First-principles data

* CuCoP (space group F-43m): DFT-PBEsol bulk modulus 190 GPa
* Co2RuSn (space group Fm-3m): r2SCAN+rVV10 volume 13.8 Å³/atom
* cubic perovskite RbMgCl3: HSE06+BSE refractive index at 589 nm with excitons 1.825
* PrCo2B2 (space group I4/mmm): DFT-PBEsol calculated band gap 0.00 eV